Calculated properties

clean TiN(100), reaction GaCl3 → GaCl2* + Cl*, A = 1.16 nm², P = 10 Pa | transition-state theory on rev-vdW-DF2//r²SCAN+rVV10 (remark: this method missed its lab check on sticking probabilities; a higher saddle may lie on the way; other bonds change too; the adsorbed molecule has a nearly broken bond; the saddle may be that of another motion) | Arrhenius activation energy for reaction from the adsorbed state (250 °C): 0.45 eV | log10 of the surface reaction rate constant relative to the adsorbed state, k in s⁻¹, T = 250 °C: 7.4 | log10(forward TOF / s⁻¹) at 250 °C, without the back reaction: 4.2
a-HfO2 slab with 6.7 surface OH per nm², reaction O-H* + SiMe3(OMe) → O-SiMe3* + MeOH (SiMe3(OMe) = methoxytrimethylsilane), A = 1.19 nm², P = 10 Pa | transition-state theory on ωB97M-V//r²SCAN+rVV10 (remark: r2SCAN+rVV10 missed its lab check on sticking probabilities; one patch of a glass that a learned potential made) | Arrhenius activation energy for reaction from the adsorbed state (250 °C): 1.12 eV | log10 of the surface reaction rate constant relative to the adsorbed state, k in s⁻¹, T = 250 °C: 1.0 | common logarithm of the rate coefficient for the reverse process (per second) at 250 °C: 3.5 | log10 of the reactive sticking probability at 250 °C: -5.3
clean W(110), reaction HfCp2Cl2 → C10H9Cl2Hf* + H* (by C-H scission; HfCp2Cl2 = dichlorobis(cyclopentadienyl)hafnium) at a full inhibitor layer of butanethiol (bound by BuSH → C4H9* + S* + ½ H2; 2.7 per nm²), A = 1.48 nm², P = 10 Pa | transition-state theory on r²SCAN+rVV10 (remark: not checked against measurements; the inhibitors move aside, over an unknown barrier; with estimated vibrations) | Arrhenius activation energy for reaction from the adsorbed state (250 °C): 1.70 eV | log10 of the pre-exponential factor for the reaction from the adsorbed state in s⁻¹ at 250 °C: 12.0 | log10 of the surface reaction rate constant relative to the adsorbed state, k in s⁻¹, T = 250 °C: -4.4 | common logarithm of the rate coefficient for the reverse process (per second) at 250 °C: 5.2 | log10 of the reactive sticking probability at 250 °C: -14.4
clean Cu(111), reaction HfCpCl3 → Hf(C5H5)Cl2* + Cl* (HfCpCl3 = trichloro(cyclopentadienyl)hafnium) at a full inhibitor layer of aniline (bound by aniline → C6H6N* + ½ H2; 5.4 per nm²), less one molecule per cell,, A = 1.48 nm², P = 10 Pa | transition-state theory on optB88-vdW//r²SCAN+rVV10 (remark: not checked against measurements; with estimated vibrations) | Arrhenius activation energy for reaction from the adsorbed state (250 °C): 2.11 eV | log10 of the surface reaction rate constant relative to the adsorbed state, k in s⁻¹, T = 250 °C: -7.7 | common logarithm of the rate coefficient for the reverse process (per second) at 250 °C: -0.7 | log10(forward TOF / s⁻¹) at 250 °C, without the back reaction: -15.4
a-SiO2 slab with 4.1 surface OH per nm², reaction O-H* + Hf(MeCp)2Me2 → O-Hf(MeCp)2Me* + CH4 (Hf(MeCp)2Me2 = dimethylbis(methylcyclopentadienyl)hafnium) at a full inhibitor layer of (dimethylamino)trimethylsilane (bound by SiMe3(NMe2) + H* → SiC3H9* + C2H7N; 2.8 per nm²), A = 1.45 nm², P = 10 Pa | transition-state theory on optB88-vdW//r²SCAN+rVV10 (remark: not checked against measurements; from a constrained structure, not a true saddle; one patch of a glass that a learned potential made; the slab has a lower form; with estimated vibrations) | Arrhenius activation energy for reaction from the adsorbed state (250 °C): 2.31 eV | log10 of the surface reaction rate constant relative to the adsorbed state, k in s⁻¹, T = 250 °C: -10.1 | log10 of the reactive sticking probability at 250 °C: -21.0
clean Mo(110), reaction Hf(NMe2)4 → C8H23HfN4* + H* (by C-H scission; Hf(NMe2)4 = tetrakis(dimethylamido)hafnium) at a full inhibitor layer of aniline (bound by aniline → C6H6N* + ½ H2; 2.6 per nm²), less one molecule per cell,, A = 1.54 nm², P = 10 Pa | transition-state theory on rev-vdW-DF2//r²SCAN+rVV10 (remark: not checked against measurements; with estimated vibrations) | Arrhenius activation energy for reaction from the adsorbed state (250 °C): 0.26 eV | log10 of the surface reaction rate constant relative to the adsorbed state, k in s⁻¹, T = 250 °C: 6.6 | common logarithm of the rate coefficient for the reverse process (per second) at 250 °C: 2.0 | log10 of the reactive sticking probability at 250 °C: -5.2
a-Al2O3 slab with 7.2 surface OH per nm², reaction [C5H7O2]* + Ru(tmm)(CO)3 → [C5H7O2]Ru(tmm)(CO)2* + CO (Ru(tmm)(CO)3 = tricarbonyl(trimethylenemethane)ruthenium) at a full inhibitor layer of acetylacetone (enol) (bound by Hacac + OH* → C5H7O2* + H2O; 3.6 per nm²), less one molecule per cell,, A = 1.11 nm², P = 10 Pa | transition-state theory on ωB97M-V//r²SCAN+rVV10 (remark: not checked against measurements; an unconfirmed saddle; one patch of a glass that a learned potential made; the slab has a lower form; with estimated vibrations) | Arrhenius activation energy for reaction from the adsorbed state (250 °C): 1.74 eV | log10 of the surface reaction rate constant relative to the adsorbed state, k in s⁻¹, T = 250 °C: -4.8 | common logarithm of the rate coefficient for the reverse process (per second) at 250 °C: 5.7 | log10 of the reactive sticking probability at 250 °C: -18.4
amorphous Si3N4 with 4.3×10¹⁴ cm⁻² NH2 and 4.3×10¹⁴ cm⁻² NH, reaction N-H* + Ru(EtCp)2 → N-Ru(EtCp)* + EtCpH (Ru(EtCp)2 = bis(ethylcyclopentadienyl)ruthenium) at a full inhibitor layer of 1,2,4-triazole (bound by triazole + NH2* → C2H2N3* + NH3; 3.4 per nm²), less one molecule per cell,, A = 1.16 nm², P = 10 Pa | transition-state theory on optB88-vdW//r²SCAN+rVV10 (remark: not checked against measurements; its edge-sharing tetrahedra may be unusually reactive; one patch of a glass that a learned potential made; the slab has a lower form; with estimated vibrations) | Arrhenius activation energy for reaction from the adsorbed state (250 °C): 2.96 eV | log10 of the surface reaction rate constant relative to the adsorbed state, k in s⁻¹, T = 250 °C: -15.6 | common logarithm of the rate coefficient for the reverse process (per second) at 250 °C: 5.3 | Arrhenius activation energy for desorption of the gaseous product at 250 °C: 0.75 eV | log10 of the first-order rate constant for desorption of the gaseous product in s⁻¹ at 250 °C: 11.2 | log10 of the reactive sticking probability at 250 °C: -21.8
clean Ru(0001), reaction [C2H3O2]* + HfCpCl3 → Cl* + [C2H3O2]Hf(C5H5)Cl2* (HfCpCl3 = trichloro(cyclopentadienyl)hafnium) at a full inhibitor layer of acetic acid (bound by AcOH → C2H3O2* + ½ H2; 7.6 per nm²), A = 1.57 nm², P = 10 Pa | transition-state theory on optB88-vdW//r²SCAN+rVV10 (remark: not checked against measurements; a higher saddle may lie on the way; with estimated vibrations) | Arrhenius activation energy for reaction from the adsorbed state (250 °C): 2.42 eV | log10 of the surface reaction rate constant relative to the adsorbed state, k in s⁻¹, T = 250 °C: -11.5 | log10 of the reactive sticking probability at 250 °C: -25.0
bare Ge(100), with buckled dimers (p(2×2)), reaction GeH4 → GeH3* + H*, 1.28 nm² cell, gas at 10 Pa | transition-state theory on optB88-vdW//r²SCAN+rVV10 (remark: r2SCAN+rVV10 missed its lab check on sticking probabilities; a lower path may exist) | Arrhenius activation energy for reaction from the adsorbed state (250 °C): 0.56 eV | log10 of the surface reaction rate constant relative to the adsorbed state, k in s⁻¹, T = 250 °C: 6.8 | common logarithm of the rate coefficient for the reverse process (per second) at 250 °C: -0.9 | log10(forward TOF / s⁻¹) at 250 °C, without the back reaction: -0.8
hydroxylated m-ZrO2(-111), bridging OH coverage 4.5 nm⁻², reaction [C6H6N]* + Ru(tmm)(CO)3 → [C6H6N]Ru(tmm)(CO)2* + CO (Ru(tmm)(CO)3 = tricarbonyl(trimethylenemethane)ruthenium) at a full inhibitor layer of aniline (bound by aniline + OH* → C6H6N* + H2O; 2.3 per nm²), A = 1.33 nm², P = 10 Pa | transition-state theory on optB88-vdW//r²SCAN+rVV10 (remark: not checked against measurements; an unconfirmed saddle; with estimated vibrations) | Arrhenius activation energy for reaction from the adsorbed state (250 °C): 1.97 eV | log10 of the surface reaction rate constant relative to the adsorbed state, k in s⁻¹, T = 250 °C: -5.9 | common logarithm of the rate coefficient for the reverse process (per second) at 250 °C: 9.5 | log10 of the reactive sticking probability at 250 °C: -14.1
model native oxide of Cu: Cu2O(100), bridging OH coverage 5.6 per nm², reaction O-H* + Ru(cymene)(chd) → O-Ru(cymene)(chd·H)* (Ru(cymene)(chd) = (1,3-cyclohexadiene)(p-cymene)ruthenium), A = 1.43 nm², P = 10 Pa | transition-state theory on HSE06-D3(BJ)//r²SCAN+rVV10 (remark: r2SCAN+rVV10 missed its lab check on sticking probabilities; a lower path may exist; crowded by its periodic images) | Arrhenius activation energy for reaction from the adsorbed state (250 °C): 1.67 eV | log10 of the surface reaction rate constant relative to the adsorbed state, k in s⁻¹, T = 250 °C: -4.8 | log10(forward TOF / s⁻¹) at 250 °C, without the back reaction: -6.1
amorphous Ta2O5 with 4.7 OH per nm², reaction O-H* + Ru(dmbd)(CO)3 → O-Ru(CO)3(dmbd·H)* (Ru(dmbd)(CO)3 = tricarbonyl(2,3-dimethylbutadiene)ruthenium), 1.27 nm² cell, gas at 10 Pa | transition-state theory on rev-vdW-DF2//r²SCAN+rVV10 (remark: this method missed its lab check on sticking probabilities; a lower path may exist; one patch of a glass that a learned potential made; the slab has a lower form) | Arrhenius activation energy for reaction from the adsorbed state (250 °C): 0.80 eV | log10 of the surface reaction rate constant relative to the adsorbed state, k in s⁻¹, T = 250 °C: 4.2 | common logarithm of the rate coefficient for the reverse process (per second) at 250 °C: 5.1 | log10(forward TOF / s⁻¹) at 250 °C, without the back reaction: -1.7
Si0.5Ge0.5(100), with OH on each dimer's Si and H on its Ge, on alternate sides of the row, reaction BuSH → SBu* + H* (by S-H scission, opening one of the surface's Si-Ge bonds; BuSH = butanethiol), A = 1.22 nm², P = 10 Pa | transition-state theory on rev-vdW-DF2//r²SCAN+rVV10 (remark: this method missed its lab check on sticking probabilities; one random arrangement of the alloy) | Arrhenius activation energy for reaction from the adsorbed state (250 °C): 1.12 eV | log10 of the surface reaction rate constant relative to the adsorbed state, k in s⁻¹, T = 250 °C: 1.3 | common logarithm of the rate coefficient for the reverse process (per second) at 250 °C: 1.0 | log10(forward TOF / s⁻¹) at 250 °C, without the back reaction: -6.5
AlN(0001), with NH2 on three in four of the top Al atoms and NH3 on the rest, reaction Mo(PhEt)2 → Mo(PhEt)* + PhEt (Mo(PhEt)2 = bis(ethylbenzene)molybdenum), 1.00 nm² cell, gas at 10 Pa | transition-state theory on r²SCAN+rVV10 (remark: this method missed its lab check on sticking probabilities; a lower path may exist; from a constrained structure, not a true saddle; the polar slab has an unscreened field; with estimated vibrations) | Arrhenius activation energy for reaction from the adsorbed state (250 °C): 1.48 eV | log10 of the pre-exponential factor for the reaction from the adsorbed state in s⁻¹ at 250 °C: 11.1 | log10 of the surface reaction rate constant relative to the adsorbed state, k in s⁻¹, T = 250 °C: -3.2
amorphous WO3 with 4.1 OH per nm² (a model of tungsten's native oxide), reaction OH* + AcOH → OAc* + H2O (AcOH = acetic acid), 1.46 nm² cell, gas at 10 Pa | transition-state theory on optB88-vdW//r²SCAN+rVV10 (remark: r2SCAN+rVV10 missed its lab check on sticking probabilities; from a constrained structure, not a true saddle; one patch of a glass that a learned potential made; with estimated vibrations) | Arrhenius activation energy for reaction from the adsorbed state (250 °C): 1.20 eV | log10 of the surface reaction rate constant relative to the adsorbed state, k in s⁻¹, T = 250 °C: 2.5 | log10 of the reactive sticking probability at 250 °C: -4.6